Simulation summary

tetragonal MgLuIn$_3$Tl$_3$ (P$\bar{4}$m2), +0.5% biaxial strain in the (001) plane; PBE; volume per atom: 26.8 Å^3/atom